First-principles data

When the point defect V<sub>Se</sub><sup>×</sup> in Hf<sub>3</sub>S<sub>5</sub>Se (P3m1) (36-atom cell) is calculated with r2SCAN+D3(BJ), the mean outward shift of the defect site's first shell of neighbours is 0.049 Å and the largest shift of a host atom is 0.049 Å.
We ran GGA-PBE on Bi substituting for Ge in Si2CGe (P3m1) (1 in 9) (remark: doubtful) and found that its substitution energy is 2.62 eV.